Computed values

1. calcium magnesium dioxide, (010) thin film, about 9 Å thick, with Cd for the outermost Mg: HSE06 theoretical energy band gap 3.29 eV
2. Ta<sub>6</sub>W<sub>5</sub>Al (C2/m): rMS-RPBEl density of states within about 0.4 eV of the Fermi energy 0.661 states/eV per atom